Simulation summary

crystal, space group, functional, film k at 248 nm, film refractive index at 248 nm
RuSbO4, I4_1md, "r²SCAN with the gap of HSE06, with independent particles", 0.66, 2.22